Computed values

| compound | system | functional | remark | result |
|---|---|---|---|---|
| Si–Si bond oxidation by H2O2 in water (Si(OH)3-Si(GeH3)3 cluster model of SiGe) | 3 extra explicit H2O, [etchant] = 1 M, multistep oxidation pathway | ωB97M-V/SMD//B3LYP-D4 | this method missed its lab check | electronic energy of the reactant complex relative to the separated reactants -49.1 kJ/mol; electronic energy of the first transition state relative to the separated reactants (Si-O forms and H transfer) 5.0 kJ/mol; electronic energy of the intermediate relative to the separated reactants (adduct) 4.3 kJ/mol; electronic energy of the second transition state relative to the separated reactants (Si-O forms, Si-Si breaks, O-O breaks and 2 H transfers) 31.0 kJ/mol; electronic energy of the product complex relative to the separated reactants -572.6 kJ/mol |
| Si-O bond breaking by aqueous F⁻/NH4⁺ etchant in the Si(CH3)(OH)2-OSi(OH)3 cluster model of low-k carbon-doped oxide | microsolvated by 3 additional H2O, c(preassociated etchant) = 1 mol/L, associative path | ωB97M-V/SMD//B3LYP-D4 | this method missed its lab check | electronic energy of the reactant complex relative to the separated reactants -77.1 kJ/mol; electronic energy of the first transition state relative to the separated reactants (Si-F forms) -33.2 kJ/mol; electronic energy of the intermediate relative to the separated reactants (adduct) -46.6 kJ/mol; electronic energy of the second transition state relative to the separated reactants (Si-O breaks) -21.9 kJ/mol; electronic energy of the product complex relative to the separated reactants -46.6 kJ/mol |
| rupture of the Si-N bond of Si(OH)3-NHSi(OH)3 (cluster model of silicon nitride) in aqueous solution by the anion HO2⁻ with its O-O bond kept | 3 additional explicit water molecules, 1 M etchant, associative mechanism | ωB97M-V/SMD//B3LYP-D4 | this method missed its lab check | electronic energy of the reactant complex relative to the separated reactants -94.8 kJ/mol; electronic energy of the first transition state relative to the separated reactants (Si-O forms) -55.1 kJ/mol; electronic energy of the first intermediate relative to the separated reactants (adduct) -76.9 kJ/mol; electronic energy of the second transition state relative to the separated reactants (H transfer) -44.6 kJ/mol; electronic energy of the second intermediate relative to the separated reactants (adduct) -94.3 kJ/mol; electronic energy of the third transition state relative to the separated reactants (Si-N breaks) -76.0 kJ/mol |
| Si–H bond of the SiGe model cluster Si(GeH3)3–H oxidized by aqueous H2O2 in the presence of HF | 3 additional explicit water molecules, 1 M preassociated etchant, single-step oxidation | ωB97M-V/SMD//B3LYP-D4 | this method missed its lab check | electronic energy of the reactant complex relative to the separated reactants -25.0 kJ/mol; electronic energy of the transition state relative to the separated reactants (Si-O forms, H-O forms, Si-H breaks, O-O breaks and 4 H transfers) 98.0 kJ/mol; electronic energy of the product complex relative to the separated reactants -443.8 kJ/mol |